DFT results

| formula | functional | remark | n-SBH [eV] | p-SBH [eV] |
|---|---|---|---|---|
| Hf(10-10) on top of AlN(10-10) | r2SCAN+rVV10 with HSE06 band edges | this method failed a lab check: a barrier's change between two metals on one substrate | 2.65 | 3.00 |